DFT results

With r2SCAN+rVV10, we obtain for bis(tert-butylimido)bis(dimethylamido)molybdenum adsorbed on a full inhibitor layer of acetic acid (bound by AcOH + NH2* → C2H3O2* + NH3; 4.3 per nm²), less one molecule per cell, on a-Si₃N₄ with 4.3 NH₂/nm² and 4.3 NH/nm² (supercell area of 1.16 nm²) (remark: not checked against measurements; one patch of a glass that a learned potential made; the slab has a lower form) an energy change on adsorption of the intact molecule (negative if bound) of -0.99 eV.
Calculations on H2O adsorbed on a full inhibitor layer of 3-hexyne (bound by hexyne → C6H9* + ½ H2; 2.7 per nm²) on clean Cu(111) (supercell area of 1.48 nm²) with r2SCAN+rVV10 (remark: this method missed its lab check on layers' densities and losses) yield an energy change on adsorption of the intact molecule (negative if bound) of -0.40 eV.
With r2SCAN+rVV10, we obtain for MoCl5 adsorbed on a full inhibitor layer of bis(dimethylamino)dimethylsilane (bound by SiMe2(NMe2)2 → SiC4H12N* + C2H6N*; 1.1 per nm²), less one molecule per cell, on clean TiN (100) facet (supercell area of 1.78 nm²) (remark: not checked against measurements) an energy change on adsorption of the intact molecule (negative if bound) of -6.82 eV.
With ωB97M-V//r2SCAN+rVV10, we obtain for H2 adsorbed on methylated amorphous SiO2 (a model of SiOCH), with 2.8 Si-CH3 and 1.4 OH per nm², carrying the product of O-H* + Ru(cymene)(chd) → O-Ru(cymene)(chd·H)* (supercell area of 1.45 nm²) (remark: not checked against measurements; one patch of a glass that a learned potential made; the slab may have a lower form) an energy change on adsorption of the intact molecule (negative if bound) of -0.10 eV.
With r2SCAN+rVV10, we obtain for HfCl4 adsorbed on a full inhibitor layer of p-toluidine (bound by toluidine → C7H8N* + ½ H2; 2.0 per nm²), less one molecule per cell, on clean W(110) (supercell area of 1.48 nm²) (remark: not checked against measurements) an energy change on adsorption of the intact molecule (negative if bound) of -3.63 eV.
With optB88-vdW//r2SCAN+rVV10, we obtain for tetrakis(ethylmethylamido)hafnium adsorbed on a full inhibitor layer of butanethiol (bound by BuSH → C4H9S* + ½ H2; 5.7 per nm²) on clean Ru(0001) (supercell area of 1.57 nm²) (remark: not checked against measurements) an energy change on adsorption of the intact molecule (negative if bound) of -0.91 eV.
Calculations on tetrakis(dimethylamido)hafnium adsorbed on a full inhibitor layer of (dimethylamino)trimethylsilane (bound by SiMe3(NMe2) + H* → SiC3H9* + C2H7N; 3.9 per nm²) on a-Ta₂O₅ (4.7 OH/nm²) (supercell area of 1.27 nm²) with r2SCAN+rVV10 (remark: not checked against measurements; one patch of a glass that a learned potential made; the slab has a lower form) yield an energy change on adsorption of the intact molecule (negative if bound) of -0.69 eV.
Calculations on bis(cyclopentadienyl)dimethylhafnium adsorbed on a full inhibitor layer of aniline (bound by aniline + OH* → C6H6N* + H2O; 4.2 per nm²) on a-HfO₂ (6.7 OH/nm²) (supercell area of 1.19 nm²) with rev-vdW-DF2//r2SCAN+rVV10 (remark: not checked against measurements; one patch of a glass that a learned potential made) yield an energy change on adsorption of the intact molecule (negative if bound) of -0.58 eV.
Calculations on Mo(CO)6 adsorbed on a full inhibitor layer of (dimethylamino)dimethyl(octyl)silane (bound by SiMe2(nOct)(NMe2) + H* → SiC10H23* + C2H7N; 2.7 per nm²), less one molecule per cell, on a-Al₂O₃ (7.2 OH/nm²) (supercell area of 1.11 nm²) with HSE06-D3(BJ)//r2SCAN+rVV10 (remark: not checked against measurements; one patch of a glass that a learned potential made; the slab has a lower form) yield an energy change on adsorption of the intact molecule (negative if bound) of -0.62 eV.
With r2SCAN+rVV10, we obtain for MoO2Cl2 adsorbed on a full inhibitor layer of bis(dimethylamino)dimethylsilane (bound by SiMe2(NMe2)2 + H* → SiC4H12N* + C2H7N; 2.3 per nm²) on hydroxylated m-ZrO₂(1̄11) with 4.5 × 10¹⁴ bridging OH/cm² (supercell area of 1.33 nm²) (remark: not checked against measurements; the reference layer relaxed to a lower form) an energy change on adsorption of the intact molecule (negative if bound) of -0.35 eV.
Calculations on MoO2Cl2 adsorbed on a full inhibitor layer of ethanol (bound by EtOH → C2H5O* + H*; 5.1 per nm²), less one molecule per cell, on bare TiSi₂ (C54) (001) (supercell area of 1.57 nm²) with rev-vdW-DF2//r2SCAN+rVV10 (remark: not checked against measurements; the slab has a lower form) yield an energy change on adsorption of the intact molecule (negative if bound) of -1.58 eV.
With rev-vdW-DF2//r2SCAN+rVV10, we obtain for MoCl5 adsorbed on a full inhibitor layer of butanal (bound by butanal → C4H7O* + ½ H2; 5.9 per nm²) on clean Mo(110) (supercell area of 1.54 nm²) (remark: not checked against measurements; it binds more strongly between the inhibitors; the adsorbed precursor is ionized, so this holds only at about one per cell) an energy change on adsorption of the intact molecule (negative if bound) of -1.33 eV.